amorphous oxide of In and Zn in the atomic ratio 1:3, In atom (bonded to 4 O; 3.94 Å from the defect) at an O vacancy holding one H (charge +1; as H on metal; the missing O was bonded to 1 In and 3 Zn; nearest metals Zn at 1.8 Å, Zn at 2.0 Å, In at 2.4 Å, Zn at 2.5 Å and Zn at 3.0 Å) / HSE06 on r2SCAN geometries (remark: such values missed their lab check, which had only other elements; a learned potential made the glass) / quadrupole coupling C_Q of ¹¹⁵In -198 MHz
amorphous In-Ga-Zn oxide (In:Ga:Zn = 1:3:6), In atom (bonded to 5 O; 3.32 Å from the defect) at an O vacancy holding one H (charge +1; as H on metal; the missing O was bonded to 3 In and 1 Zn; nearest metals In at 2.2 Å, In at 2.5 Å, Zn at 2.5 Å, In at 2.5 Å and In at 3.0 Å) / LAK on r2SCAN geometries (remark: such values missed their lab check, which had only other elements; a learned potential made the glass) / quadrupole coupling C_Q of ¹¹⁵In -141 MHz
amorphous SiO2 with 4.1 OH per nm², C atom (in C12H33HfN4; bonded to 3 H and N; C-N 1.48 Å) of reacted Hf(NEtMe)4 (turned into C12H33HfN4 (with H from the slab, on O)), coverage 0.69 per nm² / HSE06 ΔSCF on r2SCAN+rVV10 geometries (remark: not checked against measurements; one small patch, and a learned potential made the glass; the surface is metastable, as it has a lower form; other products may be lower) / core-level C 1s binding-energy shift (relative to C bonded to 3 H and N in gaseous Hf(NEtMe)4, a mean over 4 such atoms) -0.12 eV
zirconium(IV) silicate in I41/amd, oxygen vacancy complexed with phosphorus at the silicon position (V_O–P_Si), charge -3, atom: P with 1 O at 1.68 Å and 1 Zr at 2.40 Å, part of the defect / r2SCAN / Bader charge of P (ground state) 0.07 e
amorphous oxide of In and Zn in the atomic ratio 5:1, O atom (bonded to 4 In; to 3 In without the defect; 2.83 Å from the defect) at interstitial H (charge -1; as a hydroxyl; nearest metals Zn at 2.5 Å, In at 2.6 Å, In at 2.6 Å, In at 2.7 Å and In at 3.1 Å) / HSE06 on r2SCAN geometries (remark: such values missed their lab check; a learned potential made the glass; it may ionize in a larger cell; metals trap two of the electrons, and in HSE06 such forms are almost never as stable as charge +1; includes a lasting rearrangement of the glass) / quadrupole coupling C_Q of ¹⁷O 2.26 MHz
Al-substituted ZnO in the rocksalt structure (cation-site occupancy: 8.33% Al, 4.17% compensating vacancies), zero pressure, one Zn42Al4O48 SQS / HSE06 on r2SCAN+rVV10 geometries (remark: the same calculation in r2SCAN+rVV10 missed its lab check) / energy relative to the wurtzite phase 201.0 meV per formula unit
zinc-blende GeSi in F-43m, Ca on Si's site, ordered model, charge -2, Ca relaxed off the site / r2SCAN + T-matrix (remark: not checked against measurements; the real, disordered material conducts heat much less well) / lowest resonant phonon-scattering frequency (sharp or broad, from the scattering phase shifts) 1.8 THz
fluorinated anatase TiO2(001), with 4.7 terminal F per nm², recoil ejection of TiF from the surface, COM kick to TiF along the outward normal, E_recoil = 15.42 eV, 4 Ti-O bonds to slab, group's Ti at depth 1.45 Å from topmost atom, A_cell = 1.28 nm², T = 0 K, one run / r2SCAN molecular dynamics / gain in potential energy (at 8.05 fs) 1.40 eV / gain in potential energy (at 16.15 fs) 3.36 eV / gain in potential energy (at 26 fs) 5.36 eV / gain in potential energy (at 37.24 fs) 7.71 eV / gain in potential energy (at 53.52 fs) 9.24 eV / gain in potential energy (at 74.21 fs) 10.68 eV
amorphous multicomponent oxide with In, Ga and Zn cations in a mole ratio of 1:3:2, Ga atom (bonded to 4 O; 2.88 Å from the defect) at interstitial H (charge +1; as a hydroxyl; nearest metals Ga at 2.4 Å, Zn at 2.6 Å, Ga at 2.7 Å, Ga at 2.9 Å and Zn at 3.0 Å) / r2SCAN (remark: not checked against measurements; a learned potential made the glass; without the cell's charged background, about 0.2 eV higher per unit of positive charge; with the core hole its sign may differ) / initial-state Ga 1s binding-energy shift (relative to its element's mean in the defect-free film) 0.05 eV / initial-state Ga 1s binding-energy shift (relative to the same atom without the defect) 0.14 eV
bixbyite In2O3 in Ia-3, Ti on In's site next to interstitial O, charge +1, on the In site with 6 O at 2.13 to 2.23 Å / r2SCAN / Bader charge of In (one atom 3.9 Å from the defect's centre) 1.94 e / Bader charge of O (one atom 4.0 Å from the defect's centre) -1.28 e
magnesium monoxide, oxygen vacancy complexed with titanium at the magnesium position (V_O–Ti_Mg), charge 0, spin 1, about C4v symmetry, nucleus: Mg with 5 O at 2.09 to 2.11 Å, 4.08 Å from the atom with the most spin / HSE06 (remark: the isotropic part lacks core polarization) / principal ²⁵Mg hyperfine value (smallest in size) 4.25 MHz / principal ²⁵Mg hyperfine value (middle in size) 4.25 MHz / principal ²⁵Mg hyperfine value (largest in size) 4.79 MHz
amorphous multicomponent oxide with In, Ga and Zn cations in a mole ratio of 3:2:1, O atom (neighbours Ga at 1.88 Å (which has 6 O), In at 2.19 Å (6 O), In at 2.20 Å (6 O)), quenched sample no. 5, free of defects, convolved with a 1 eV broadening function, energies calibrated on the observed peak of ZnO / r2SCAN with a full core hole (remark: not checked against measurements; a learned potential made the glass) / peak cross-section of the O K-edge absorption (1st of 2 peaks) 1.07 Mb / peak cross-section of the O K-edge absorption (2nd of 2 peaks) 0.94 Mb
gas-phase dissociation MgCp2(NH3) → MgCp(NH3) + Cp / r2SCAN-D4//ωB97X-D3(BJ) (remark: not checked against measurements) / bond dissociation energy at 0 K 3.23 eV
Re_Ta in a-Ta75Si25, sample mean, one value per site / r2SCAN (remark: not checked against measurements; a learned potential made the glass; sites were chosen for an easy hop of the host's atom) / binding energy to a neighbouring Ta vacancy (positive if they attract) -0.08 eV / barrier to hop into a neighbouring Ta vacancy 1.44 eV / activation energy of the vacancy hop relative to Ta's own (barrier difference less binding) 1.03 eV
bare (001) surface of monoclinic HfO2, N atom (in C6H16NSi; bonded to 2 C and Si) of reacted SiH3(NiPr2) (split into C6H16NSi (on Hf and O) and H (on Hf)), adsorbate coverage of 0.95 per nm² / PBEsol ΔSCF on r2SCAN+rVV10 geometries (remark: its lab check passed, but had no case like this; the surface is metastable, as it has a lower form; other products may be lower) / core-level N 1s binding energy (from the vacuum level of the adsorbate-free surface, calibrated to one measured line) 403.93 eV
clean C54-TiSi2(001), Cl atom (bonded to Ti of the surface) of reacted SiMeCl3 (split into CH3Cl2Si (on Si and Ti) and Cl (on Ti)), adsorbate coverage of 0.64 per nm² / PBEsol ΔSCF on r2SCAN+rVV10 geometries (remark: its lab check passed, but had no case like this; the thin slab distorts; the surface is metastable, as it has a lower form; other products may be lower) / core-level Cl 2p3/2 binding energy (from the Fermi level, calibrated to one measured line) 198.24 eV